Calculated properties

- NbO7Si2Zr [C2, #5]: LDA (remark: doubtful: it includes the strain energy of another functional's geometry) E_f -3.07 eV per atom
- Li2Pb [Cmcm, #63]: HSE06 E_f -0.35 eV per atom
- Ga4Al2BSb7 [R3m]: MS-B86bl (remark: doubtful: it includes the strain energy of another functional's geometry) E_f 0.00 eV per atom
- Sn3SrZn [I4mm, #107]: SOGGA11 E_f -0.48 eV per atom